DFT (r2SCAN) predicts that O6Pa2V in No. 58 has an electron mass (along b) of 11 m_e, an electron mass (along a) of 25 m_e and an electron mass (along c) of 36 m_e.
r2SCAN+rVV10 predicts that Ce3Cs4S8Y in No. 166 has an electron mass (in the ab plane) of 0.64 m_e and an electron mass (along c) of 0.68 m_e.